First-principles data

When a substitutional As impurity at the B site in cubic boron phosphide is calculated with r2SCAN with HSE06 band edges, the transition level above valence band (+2/+1) is 0.98 eV, the transition level below conduction band (+2/+1) is 0.98 eV, the transition level above valence band (+1/0) is 1.48 eV and the transition level below conduction band (+1/0) is 0.48 eV.
When B in place of one Ta atom 4.6 Å below the Ta(110) surface is calculated with rev-vdW-DF2 (remark: this method missed its lab check on pure metals), the substitution energy (B taken from gaseous BH3 minus 3/2 H2, Ta returned to solid Ta) is 0.62 eV.
We ran PBEsol on the band of the Ge-B stretch of BH2 bonded to Ge and Si (mixed with the Si-B stretch of BH2 bonded to Ge and Si; motion of the slab's own bonds; one mode per cell) at the reacting site after the step B2H6(g) → BH3* + BH3(g) (at the two atoms of one dimer (bare Si and bare Ge)) on H/Si(001)-(2×1) (fully covered apart from the reacting sites) (simulation cell of 2.4 nm²) (remark: the product may have lower forms) and found that its harmonic wavenumber is 501 cm-1.
When gaseous ZnF2⁻ (doublet, anion of: zinc difluoride) is calculated with ωB97X-D3(BJ), the Zn-F distance (center to ligand) is 1.882 Å and the F-Zn-F angle is 119 degrees.
We ran transition-state theory on rev-vdW-DF2//r2SCAN+rVV10 on the reaction Mo(NtBu)2(NMe2)2 → Mo(NtBu)(NMe2)2* + NtBu* (Mo(NtBu)2(NMe2)2 = bis(tert-butylimido)bis(dimethylamido)molybdenum) at a full inhibitor layer of acetic acid (bound by AcOH → C2H3O* + O* + ½ H2; 3.9 per nm²) on clean Mo(110) surface (1.54 nm² slab cell, gas phase at 10 Pa) (remark: not checked against measurements; an unconfirmed saddle; the inhibitors move aside, over an unknown barrier; with estimated vibrations) and found that its Arrhenius activation energy of the reaction from the adsorbed state (250 °C) is 1.59 eV, its log10 of the rate constant of the reaction from the adsorbed state in s⁻¹ (250 °C) is -5.8, its log10 of the reverse rate constant in s⁻¹ (250 °C) is 0.2 and its log10 of the forward rate per site in s⁻¹, ignoring the reverse reaction (250 °C) is -14.6.
We ran r2SCAN-D4//ωB97X-D3(BJ) on the gas-phase dissociative ionization e⁻ + B(allyl)Cl2 → B(allyl)Cl + Cl⁺ + 2 e⁻ (remark: not checked against measurements) and found that its thermochemical threshold energy at 0 K is 17.35 eV.
When the etch step (*O)Si(CH3)3 + HI(g) → (*O)SiI(CH3)2 + CH4(g) (HI replacing CH3) on α-cristobalite SiO$_{2}$(101) surface with 2.4 trimethylsiloxy groups/nm² and 2.4 OH/nm² (cell area 1.63 nm²) is calculated with r2SCAN+rVV10, the zero-point correction to the activation barrier (from the adsorbed state) is 0.12 eV, the zero-point correction to the transition-state energy (relative to the separated reactants) is 0.14 eV, the zero-point correction to the adsorption energy before reaction is 0.02 eV and the zero-point correction to the reaction energy (from the separated reactants to the separated products) is 0.09 eV.
When a Si atom (in C5H13O2Si; bonded to 2 O and C, and to 2 O of the surface) of the adsorbed product of the step O-H* + Si(nPr)(OMe)3 → O-Si(nPr)(OMe)2* + MeOH on hydroxylated ($\bar{1}$11) surface of monoclinic HfO$_{2}$ with 2.3 terminal and 2.3 bridging OH groups per nm² (adsorbed at a surface density of 0.76 × 10¹⁴ per cm²) is calculated with r2SCAN ΔSCF on r2SCAN+rVV10 geometries (remark: its lab check passed, but had no case like this; the product may have lower forms), the core-level Si 2p3/2 binding energy (from the vacuum level of the adsorbate-free surface, calibrated to one measured line) is 106.78 eV.
When gaseous SO2Cl (name: chlorodioxosulfur) is calculated with ωB97M-V//ωB97X-D3(BJ), the change in the cation's energy on relaxing from the neutral's geometry is -1.19 eV and the change in the anion's energy on relaxing from the neutral's geometry is -0.96 eV.
When the gas-phase reaction Ru(CO)4(NCMe) → Ru(CO)4 + MeCN (NCMe: acetonitrile) is calculated with PBE0-D3(BJ), the Ru-N distance to the leaving ligand in the reactant is 2.074 Å, the total Wiberg-Mayer bond order to the leaving ligand is 0.37, the relaxed force constant of the bond that breaks is 159 N/m, the Bader charge on the leaving ligand in the reactant is 0.03 e and the electronic dissociation energy to unrelaxed fragments is 161 kJ/mol.
We ran LAK on r2SCAN geometries on a Zn atom (bonded to 4 O and 1 H; to 4 O without the defect; 1.72 Å from the defect) at an O vacancy holding two H (charge 0; as two H on metals; the missing O was bonded to 1 Ga and 3 Zn; nearest metals Zn at 1.7 Å, Zn at 1.9 Å, Zn at 2.5 Å, Ga at 3.1 Å and In at 3.4 Å) in amorphous InGaZnO4 (remark: such values missed their lab check; a learned potential made the glass) and found that its quadrupole coupling C_Q of ⁶⁷Zn is 22.4 MHz.
We ran r2SCAN on Sc-doped wurtzite AlN with Sc on 41.7% of cation sites ((0001) growth plane, -1% biaxial strain, disorder represented by a single quasi-random Al$_{28}$Sc$_{20}$N$_{48}$ supercell) (remark: not checked against measurements) and found that its lattice constant a is 3.274 Å and its lattice constant c is 5.080 Å.
We ran rev-vdW-DF2 on 1,3-dimethylimidazol-2-ylidene adsorbed on bare Ru(0001) (molecular adsorption, coverage 0.99 nm⁻²) (remark: the same calculation in r2SCAN+rVV10 missed its lab check) and found that its adsorption energy (negative if bound) is -2.78 eV.
We ran r2SCAN+rVV10//rev-vdW-DF2 on Al(CH3)ClI adsorbed on Al/Sc-terminated Al3Sc(111) (remark: the same calculation in rev-vdW-DF2 missed its lab check; some starts fell apart, so it may be short-lived) and found that its adsorption energy (negative if bound) is -2.15 eV and its formation energy (against Al(s), CH4(g), HCl(g), HI(g) and H2(g)) is -3.58 eV.
We ran PBE0-D3(BJ)//ωB97X-D3(BJ) on the gas-phase ion-pair formation e⁻ + Re(O)H → ReO⁺ + H⁻ + e⁻ (remark: not checked against measurements; a ground state's spin is unsure) and found that its thermochemical threshold energy at 0 K is 11.00 eV.
When Ta(NMe2)5 adsorbed on fluorinated monoclinic ZrO2(-111), with 18.0 F per nm² (molecular adsorption, coverage 0.75 nm⁻²) is calculated with HSE06-D3//r2SCAN+rVV10 (remark: not checked against measurements; the surface is metastable, as it has a lower form; a bond of the surface opens), the adsorption energy (negative if bound) is -1.88 eV.
We ran HSE06 on r2SCAN geometries on slip by 1/2[1-10] on (111) in GaAs in F-43m (in the glide set) (remark: not checked against measurements) and found that its unstable stacking fault energy (also relaxed sideways) is 1341 mJ/m².
We ran HSE06 (partly with r2SCAN force constants) + T-matrix and Boltzmann transport on Li on In's site in zinc-blende InAs in F-43m (charge -2, no free-carrier scattering, 1e20 defects/cm³) (remark: the same calculation in r2SCAN missed its lab check on dopants that give free carriers; the defect's scattering is probably a little low; the change in the bonds probably reaches beyond the atoms calculated) and found that its lattice thermal conductivity at 200 K is 18.9 W/(m K), its lattice thermal conductivity at 400 K is 11.1 W/(m K) and its lattice thermal conductivity at 600 K is 7.81 W/(m K).
We ran rev-vdW-DF2 on IrF adsorbed on CO-precovered Ir(111) with 3.9 CO per nm² (A = 1.03 nm²) and found that its shortest bond from adsorbate Ir to surface Ir is 2.46 Å and its Ir-F bond length within the adsorbate is 1.87 Å.
When substitutional I at the Si site 5.4 Å below the Sc-terminated ScSi(010) surface (axes c < a < b) is calculated with RPBE on rescaled rev-vdW-DF2 geometries (remark: the same calculation in rev-vdW-DF2 missed its lab check on pure metals), the substitution energy (I taken from gaseous HI minus ½ H2, Si returned to solid Si) is 2.71 eV.
We ran a mean-field microkinetic model on optB88-vdW//rev-vdW-DF2 (worse than guessing on published processes) on thermal ALD of RuSi on Ru/Si-terminated CsCl-type RuSi(110) from Ru(dmbd)(CO)3, then SiCl4, then H2 (doses: 10 Pa for 2 s then 100 Pa for 10 s then 100 Pa for 10 s, with 5 s purges, dmbd: 2,3-dimethylbutadiene) (remark: this model missed its lab check; growth from the precursor alone may be false; the model has no sink for the precursor's carbon, so any that stays limits growth; some by-products' volatility is assumed; self-limited growth, off the film's composition) and found that its net Ru growth per cycle (400 °C) is 3.2 atoms/nm² and its net Si growth per cycle (400 °C) is 1.3 atoms/nm².
When a Mg interstitial in alpha-aluminum oxide in R$\bar{3}$c is calculated with r2SCAN (remark: a lower state may be missing), the unpaired electrons (charge +2) is 0.0 and the unpaired electrons (charge +1) is 1.
We ran r2SCAN + Boltzmann transport with a constant mean free path on NiYC$_{2}$ in Amm2 (relaxed using the r2SCAN functional, a the shortest axis and c the longest) (remark: this method missed its lab check; the lattice has imaginary phonons at 295 K in one or more functionals; so anisotropic that a polycrystal's value can lie far from the mean) and found that its apparent carrier density from the size of the mean Hall coefficient at 295 K is 1.26 ×10²² cm⁻³ and its Hall mobility at 295 K per nm of mean free path is 2.36 cm²/(V s).
We ran detailed balance with unit sticking on r2SCAN+rVV10//rev-vdW-DF2 on chd adsorbed on Al-terminated Al3Ti(110) (chd: 1,3-cyclohexadiene) (remark: the same calculation in rev-vdW-DF2 missed its lab check on binding energies) and found that its log10 of the desorption rate constant in s⁻¹ (200 °C) is 9.0, its log10 of the desorption rate constant in s⁻¹ (300 °C) is 10.3 and its log10 of the desorption rate constant in s⁻¹ (400 °C) is 11.2.